Relaxed structures from a DFT study of interstitial Al at the C core of the 90° Shockley partial in SiC (F-43m)

They can include metastable forms and reference structures, such as a clean host or a free molecule. Learned potentials proposed many of the starting structures, and made any amorphous part.

The defect in the perfect supercell (AlC288Si288, net moment 1 μB), relaxed in r2SCAN:
577
Lattice="16.0065 -15.0911 0 16.0065 15.0911 0 0 0 12.3218" pbc="T T T"
C 16.007 -13.201 0.001
Si 17.785 -12.574 0
C 12.448 -10.687 0.001
C 17.783 -10.689 -0.001
Si 14.227 -10.059 0
C 8.894 -8.172 0.001
C 14.226 -8.174 0
Si 10.672 -7.544 0.001
Si 16.003 -7.545 -0.001
C 10.672 -5.659 0
C 16.004 -5.66 -0.001
Si 7.118 -5.03 0.001
Si 12.45 -5.031 -0.001
C 7.116 -3.144 0
C 12.45 -3.145 -0.001
Si 3.563 -2.514 0
Si 8.895 -2.517 -0.001
Si 14.228 -2.518 -0.001
C 3.558 -0.629 0
C 8.894 -0.63 -0.001
C 14.229 -0.632 -0.001
C 19.563 -0.629 0
C 24.894 -0.615 -0.001
C 30.238 -0.617 0.001
Si 0.006 0.009 0
Si 5.336 -0.002 -0.001
Si 16.008 -0.005 -0.001
Si 21.339 0.004 0
Si 26.673 0.012 0
C 5.333 1.884 -0.001
C 21.342 1.888 0.001
C 26.676 1.892 0.002
Si 17.788 2.511 0
Si 23.119 2.52 0.001
Si 28.455 2.521 0.001
C 17.789 4.399 0
C 23.121 4.404 0.001
Si 19.569 5.029 0
Si 24.899 5.034 0.001
C 19.57 6.916 0.001
Si 21.348 7.546 0.001
C 16.009 9.428 0
C 21.345 9.433 0.001
Si 17.799 10.063 0.002
C 17.787 11.947 0.001
Si 15.118 -12.571 1.541
C 15.116 -10.688 1.54
C 20.448 -10.69 1.539
Si 11.56 -10.058 1.541
Si 16.893 -10.06 1.54
C 11.56 -8.173 1.541
C 16.893 -8.174 1.539
C 22.224 -8.175 1.538
Si 8.006 -7.544 1.541
Si 13.338 -7.545 1.54
Si 18.668 -7.545 1.539
Si 23.988 -7.55 1.536
C 8.005 -5.658 1.541
C 13.338 -5.659 1.54
C 18.669 -5.659 1.539
C 23.959 -5.66 1.538
Si 9.784 -5.03 1.54
Si 15.115 -5.031 1.539
Si 20.441 -5.027 1.538
Si 25.624 -4.917 1.55
C 4.449 -3.144 1.541
C 9.783 -3.144 1.54
C 15.117 -3.145 1.539
C 20.448 -3.143 1.539
C 25.773 -3.097 1.542
Si 6.228 -2.515 1.54
Si 11.562 -2.518 1.539
Si 16.894 -2.517 1.539
Si 22.22 -2.508 1.541
Si 27.566 -2.487 1.541
C 0.889 -0.627 1.541
C 6.226 -0.629 1.54
C 11.562 -0.631 1.539
C 16.896 -0.631 1.539
C 22.229 -0.625 1.541
C 27.564 -0.619 1.544
Si 2.671 0.001 1.541
Si 8.005 -0.004 1.539
Si 13.341 -0.007 1.539
Si 18.674 -0.001 1.54
Si 24.003 0.011 1.542
Si 29.348 0.011 1.543
C 2.667 1.887 1.54
C 8.003 1.886 1.538
C 13.341 1.883 1.539
C 18.676 1.885 1.54
C 24.008 1.892 1.542
C 29.344 1.891 1.542
Si 4.444 2.513 1.539
Si 9.781 2.502 1.539
Si 15.124 2.503 1.539
Si 20.454 2.516 1.541
Si 25.786 2.522 1.542
C 9.78 4.404 1.538
C 15.125 4.394 1.54
C 20.455 4.402 1.541
C 25.788 4.405 1.542
Si 6.215 5.024 1.539
Si 11.564 4.983 1.536
Si 16.907 5.023 1.541
Si 22.234 5.032 1.542
C 11.563 6.909 1.537
C 16.905 6.914 1.541
C 22.234 6.918 1.541
Si 13.497 7.422 1.544
Si 18.689 7.545 1.541
Al 11.561 8.803 1.54
C 13.344 9.434 1.54
C 18.68 9.431 1.542
Si 15.163 10.077 1.54
Si 20.461 10.062 1.542
C 15.115 11.95 1.543
Si 16.907 12.58 1.543
C 16.007 -13.201 3.081
Si 17.785 -12.574 3.081
C 12.449 -10.687 3.081
C 17.783 -10.689 3.08
Si 14.227 -10.059 3.081
Si 19.559 -10.061 3.08
C 8.894 -8.172 3.081
C 14.227 -8.174 3.08
C 19.558 -8.175 3.079
Si 10.672 -7.544 3.081
Si 16.004 -7.545 3.08
Si 21.329 -7.546 3.081
C 10.672 -5.659 3.08
C 16.004 -5.66 3.079
C 21.328 -5.659 3.082
Si 7.118 -5.03 3.081
Si 12.45 -5.031 3.08
Si 17.78 -5.03 3.08
Si 23.088 -5.019 3.095
C 7.116 -3.143 3.081
C 12.45 -3.145 3.08
C 17.783 -3.145 3.079
C 23.113 -3.138 3.083
C 28.462 -3.097 3.093
Si 3.563 -2.514 3.082
Si 8.895 -2.517 3.08
Si 14.228 -2.518 3.079
Si 19.559 -2.513 3.08
Si 24.877 -2.487 3.099
C 3.558 -0.629 3.081
C 8.894 -0.629 3.08
C 14.23 -0.631 3.079
C 19.562 -0.628 3.08
C 24.894 -0.615 3.086
C 30.238 -0.616 3.084
Si 0.006 0.008 3.084
Si 5.336 -0.002 3.08
Si 10.673 -0.006 3.079
Si 16.008 -0.005 3.08
Si 21.338 0.003 3.082
Si 26.673 0.014 3.086
C 5.333 1.885 3.08
C 10.673 1.884 3.079
C 16.01 1.882 3.08
C 21.342 1.888 3.081
C 26.676 1.893 3.083
Si 7.11 2.507 3.08
Si 12.452 2.501 3.081
Si 17.789 2.512 3.081
Si 23.119 2.52 3.083
Si 28.455 2.521 3.083
C 7.105 4.395 3.079
C 12.454 4.402 3.081
C 17.79 4.399 3.082
C 23.121 4.404 3.082
Si 8.876 4.999 3.086
Si 14.246 4.998 3.089
Si 19.57 5.03 3.082
Si 24.899 5.034 3.082
C 8.853 6.897 3.089
C 14.264 6.894 3.11
C 19.569 6.917 3.082
Si 16.045 7.541 3.093
Si 21.349 7.547 3.082
C 10.668 9.438 3.085
C 16.009 9.43 3.083
C 21.346 9.433 3.082
Si 17.8 10.064 3.082
C 17.788 11.948 3.083
Si 14.252 12.604 3.088
Si 10.594 7.437 3.211
Si 12.523 10.174 3.226
Si 15.117 -12.572 4.622
C 15.116 -10.688 4.621
C 20.449 -10.69 4.62
Si 11.559 -10.058 4.622
Si 16.893 -10.06 4.62
C 11.56 -8.173 4.621
C 16.893 -8.174 4.62
C 22.218 -8.175 4.622
Si 8.006 -7.544 4.622
Si 13.338 -7.545 4.62
Si 18.668 -7.545 4.62
Si 23.98 -7.548 4.642
C 8.006 -5.658 4.621
C 13.338 -5.659 4.62
C 18.668 -5.659 4.62
C 24.007 -5.66 4.617
Si 9.784 -5.03 4.621
Si 15.115 -5.031 4.62
Si 20.44 -5.028 4.624
C 4.449 -3.143 4.622
C 9.783 -3.144 4.62
C 15.117 -3.146 4.619
C 20.448 -3.143 4.621
C 25.787 -3.137 4.62
Si 6.228 -2.515 4.621
Si 11.561 -2.518 4.62
Si 16.894 -2.517 4.62
Si 22.221 -2.507 4.625
Si 27.559 -2.487 4.645
C 0.891 -0.626 4.623
C 6.226 -0.629 4.62
C 11.562 -0.63 4.62
C 16.897 -0.631 4.62
C 22.228 -0.625 4.623
C 27.563 -0.615 4.627
Si 2.671 0.002 4.622
Si 8.004 -0.003 4.621
Si 13.341 -0.006 4.619
Si 18.674 0 4.621
Si 24.003 0.011 4.627
Si 29.347 0.011 4.626
C 2.667 1.887 4.621
C 8.003 1.885 4.62
C 13.342 1.883 4.62
C 18.676 1.886 4.621
C 24.008 1.893 4.624
C 29.344 1.891 4.623
Si 4.445 2.514 4.621
Si 9.782 2.505 4.621
Si 15.124 2.503 4.623
Si 20.454 2.516 4.622
Si 25.786 2.522 4.623
C 9.782 4.396 4.621
C 15.126 4.392 4.627
C 20.456 4.402 4.622
C 25.788 4.406 4.622
Si 6.217 5.027 4.622
Si 11.564 4.997 4.636
Si 16.907 5.024 4.623
Si 22.234 5.033 4.622
C 16.911 6.913 4.628
C 22.235 6.918 4.622
Si 13.354 7.539 4.633
Si 18.689 7.545 4.626
C 18.68 9.432 4.622
Si 15.151 10.068 4.639
Si 20.46 10.062 4.622
C 15.122 11.95 4.625
Si 16.906 12.582 4.625
Si 25.766 -5.008 4.654
C 11.572 6.896 4.655
C 13.367 9.429 4.66
C 16.006 -13.203 6.162
Si 17.784 -12.575 6.161
C 12.448 -10.687 6.162
C 17.783 -10.689 6.16
Si 14.226 -10.059 6.161
Si 19.559 -10.061 6.161
C 8.894 -8.172 6.162
C 14.226 -8.174 6.16
C 19.557 -8.174 6.16
Si 10.672 -7.544 6.161
Si 16.003 -7.545 6.16
Si 21.33 -7.544 6.162
C 10.672 -5.659 6.161
C 16.004 -5.66 6.16
C 21.337 -5.658 6.159
Si 7.118 -5.029 6.161
Si 12.449 -5.031 6.16
Si 17.78 -5.03 6.16
Si 23.108 -5.025 6.166
C 7.117 -3.143 6.161
C 12.45 -3.145 6.16
C 17.783 -3.145 6.16
C 23.117 -3.141 6.161
C 28.457 -3.139 6.166
Si 3.563 -2.513 6.162
Si 8.895 -2.516 6.161
Si 14.228 -2.519 6.16
Si 19.558 -2.514 6.161
Si 24.89 -2.504 6.168
C 3.559 -0.628 6.162
C 8.894 -0.63 6.16
C 14.229 -0.632 6.159
C 19.562 -0.628 6.161
C 24.896 -0.624 6.163
C 30.234 -0.626 6.163
Si 0.002 0.004 6.163
Si 5.337 0 6.161
Si 10.672 -0.005 6.161
Si 16.008 -0.005 6.16
Si 21.338 0.004 6.163
Si 26.672 0.012 6.167
C 5.335 1.887 6.16
C 10.673 1.883 6.16
C 16.011 1.881 6.162
C 21.342 1.888 6.162
C 26.675 1.893 6.164
Si 7.113 2.512 6.161
Si 12.454 2.502 6.162
Si 17.789 2.512 6.162
Si 23.119 2.52 6.163
Si 28.454 2.521 6.163
C 7.112 4.401 6.16
C 12.457 4.391 6.165
C 17.791 4.399 6.162
C 23.121 4.405 6.163
Si 8.889 5.025 6.162
Si 14.236 5.02 6.165
Si 19.57 5.03 6.162
Si 24.899 5.034 6.162
C 8.889 6.916 6.161
C 14.236 6.913 6.163
C 19.571 6.916 6.164
Si 10.661 7.541 6.186
Si 16.02 7.544 6.164
Si 21.349 7.547 6.163
C 10.675 9.43 6.16
C 16.021 9.43 6.169
C 21.346 9.433 6.162
Si 12.452 10.072 6.185
Si 17.8 10.062 6.166
C 17.79 11.948 6.163
Si 14.233 12.583 6.168
Si 15.116 -12.573 7.702
C 15.115 -10.689 7.701
C 20.45 -10.689 7.7
Si 11.559 -10.057 7.702
Si 16.893 -10.06 7.7
C 11.56 -8.173 7.702
C 16.891 -8.174 7.7
C 22.226 -8.174 7.699
Si 8.007 -7.544 7.702
Si 13.337 -7.545 7.701
Si 18.666 -7.545 7.7
Si 23.999 -7.545 7.699
C 8.005 -5.658 7.702
C 13.338 -5.659 7.7
C 18.671 -5.659 7.699
C 24.006 -5.658 7.7
Si 9.784 -5.03 7.701
Si 15.115 -5.031 7.7
Si 20.446 -5.027 7.699
Si 25.777 -5.025 7.703
C 4.45 -3.143 7.702
C 9.783 -3.144 7.701
C 15.116 -3.146 7.7
C 20.449 -3.143 7.7
C 25.787 -3.141 7.703
Si 6.229 -2.515 7.702
Si 11.562 -2.518 7.7
Si 16.894 -2.517 7.7
Si 22.223 -2.51 7.702
Si 27.564 -2.503 7.703
C 0.89 -0.628 7.702
C 6.226 -0.628 7.701
C 11.562 -0.632 7.7
C 16.896 -0.632 7.7
C 22.229 -0.626 7.702
C 27.564 -0.623 7.704
Si 2.67 0.001 7.702
Si 8.005 -0.002 7.7
Si 13.341 -0.008 7.7
Si 18.673 -0.001 7.701
Si 24.005 0.007 7.703
Si 29.345 0.005 7.704
C 2.667 1.887 7.701
C 8.004 1.886 7.7
C 13.344 1.879 7.7
C 18.676 1.885 7.701
C 24.008 1.89 7.703
C 29.344 1.889 7.703
Si 4.445 2.515 7.7
Si 9.782 2.509 7.7
Si 15.122 2.507 7.7
Si 20.454 2.516 7.702
Si 25.785 2.522 7.703
C 9.783 4.399 7.699
C 15.124 4.396 7.7
C 20.456 4.402 7.702
C 25.787 4.406 7.702
Si 6.219 5.029 7.7
Si 11.563 5.02 7.699
Si 16.904 5.026 7.702
Si 22.234 5.033 7.702
C 11.566 6.911 7.7
C 16.903 6.914 7.702
C 22.235 6.918 7.702
Si 13.345 7.541 7.703
Si 18.684 7.545 7.702
C 13.346 9.43 7.702
C 18.684 9.431 7.703
Si 15.129 10.065 7.702
Si 20.462 10.062 7.703
C 15.121 11.948 7.703
Si 16.902 12.578 7.703
C 16.006 -13.204 9.242
Si 17.784 -12.575 9.241
C 12.448 -10.687 9.242
C 17.782 -10.689 9.241
Si 14.226 -10.059 9.241
Si 19.559 -10.061 9.239
C 8.894 -8.172 9.242
C 14.226 -8.174 9.241
C 19.556 -8.174 9.238
Si 10.672 -7.544 9.242
Si 16.003 -7.545 9.24
Si 21.328 -7.545 9.236
C 10.672 -5.659 9.241
C 16.003 -5.66 9.24
C 21.337 -5.658 9.24
Si 7.118 -5.03 9.242
Si 12.449 -5.031 9.241
Si 17.779 -5.031 9.239
Si 23.11 -5.024 9.235
C 7.116 -3.143 9.242
C 12.45 -3.145 9.241
C 17.783 -3.145 9.24
C 23.116 -3.141 9.241
C 28.456 -3.14 9.242
Si 3.563 -2.514 9.242
Si 8.895 -2.517 9.241
Si 14.228 -2.519 9.24
Si 19.558 -2.513 9.24
Si 24.889 -2.507 9.238
C 3.558 -0.628 9.242
C 8.894 -0.63 9.24
C 14.23 -0.633 9.24
C 19.562 -0.628 9.241
C 24.897 -0.625 9.243
C 30.234 -0.626 9.243
Si 0.002 0.003 9.242
Si 5.337 0 9.241
Si 10.673 -0.006 9.239
Si 16.008 -0.006 9.24
Si 21.338 0.003 9.241
Si 26.673 0.013 9.239
C 5.335 1.887 9.241
C 10.673 1.882 9.239
C 16.01 1.881 9.239
C 21.342 1.888 9.242
C 26.675 1.893 9.242
Si 7.113 2.512 9.239
Si 12.453 2.501 9.238
Si 17.789 2.511 9.241
Si 23.119 2.52 9.242
Si 28.454 2.52 9.242
C 7.112 4.401 9.239
C 12.457 4.39 9.235
C 17.791 4.398 9.241
C 23.121 4.405 9.242
Si 8.887 5.023 9.236
Si 14.236 5.019 9.236
Si 19.569 5.029 9.242
Si 24.899 5.034 9.243
C 8.889 6.915 9.238
C 14.236 6.91 9.239
C 19.57 6.916 9.241
Si 10.664 7.543 9.215
Si 16.019 7.542 9.24
Si 21.349 7.547 9.242
C 10.674 9.429 9.243
C 16.02 9.43 9.238
C 21.346 9.433 9.243
Si 12.449 10.068 9.221
Si 17.799 10.063 9.239
C 17.79 11.947 9.242
Si 14.233 12.584 9.239
Si 25.766 -5.011 10.746
C 11.572 6.894 10.744
C 13.365 9.426 10.745
Si 15.117 -12.573 10.782
C 15.116 -10.688 10.782
C 20.449 -10.69 10.78
Si 11.559 -10.058 10.782
Si 16.893 -10.06 10.781
C 11.56 -8.173 10.782
C 16.892 -8.174 10.78
C 22.217 -8.176 10.775
Si 8.006 -7.544 10.783
Si 13.338 -7.545 10.781
Si 18.668 -7.545 10.779
Si 23.979 -7.548 10.76
C 8.005 -5.658 10.783
C 13.338 -5.66 10.781
C 18.668 -5.66 10.778
C 24.006 -5.66 10.783
Si 9.784 -5.03 10.782
Si 15.115 -5.032 10.78
Si 20.439 -5.028 10.776
C 4.449 -3.144 10.783
C 9.783 -3.144 10.781
C 15.117 -3.146 10.781
C 20.448 -3.143 10.78
C 25.787 -3.139 10.786
Si 6.228 -2.515 10.782
Si 11.561 -2.518 10.781
Si 16.894 -2.517 10.78
Si 22.221 -2.507 10.777
Si 27.558 -2.488 10.765
C 0.891 -0.627 10.783
C 6.225 -0.629 10.781
C 11.562 -0.631 10.78
C 16.896 -0.631 10.781
C 22.228 -0.625 10.781
C 27.564 -0.616 10.78
Si 2.671 0.001 10.782
Si 8.004 -0.004 10.78
Si 13.341 -0.007 10.78
Si 18.674 -0.001 10.781
Si 24.003 0.01 10.779
Si 29.347 0.01 10.78
C 2.667 1.887 10.781
C 8.003 1.884 10.78
C 13.342 1.882 10.78
C 18.676 1.885 10.782
C 24.008 1.892 10.782
C 29.344 1.891 10.783
Si 4.444 2.514 10.78
Si 9.781 2.504 10.777
Si 15.123 2.502 10.778
Si 20.454 2.516 10.782
Si 25.786 2.522 10.782
C 9.781 4.395 10.777
C 15.126 4.39 10.775
C 20.455 4.402 10.783
C 25.788 4.405 10.783
Si 6.217 5.026 10.776
Si 11.563 4.996 10.766
Si 16.907 5.023 10.779
Si 22.234 5.032 10.783
C 16.909 6.912 10.776
C 22.234 6.918 10.783
Si 13.354 7.537 10.764
Si 18.688 7.544 10.78
C 18.679 9.431 10.783
Si 15.149 10.066 10.77
Si 20.46 10.062 10.783
C 15.122 11.949 10.782
Si 16.906 12.581 10.78
Si 10.59 7.424 12.19
Si 12.531 10.179 12.182
Si 19.558 -10.061 12.32
C 19.558 -8.175 12.32
Si 21.33 -7.545 12.317
C 21.327 -5.659 12.316
Si 17.78 -5.03 12.32
Si 23.085 -5.021 12.305
C 17.783 -3.145 12.321
C 23.114 -3.139 12.32
C 28.461 -3.096 12.315
Si 19.558 -2.514 12.32
Si 24.879 -2.485 12.307
Si 10.672 -0.006 12.321
C 10.672 1.884 12.32
C 16.01 1.882 12.32
Si 7.109 2.506 12.319
Si 12.453 2.5 12.319
C 7.105 4.394 12.319
C 12.455 4.399 12.317
Si 8.876 5 12.312
Si 14.245 4.996 12.313
C 8.849 6.896 12.308
C 14.261 6.893 12.294
Si 16.044 7.541 12.311
C 10.67 9.435 12.318
Si 14.25 12.601 12.32
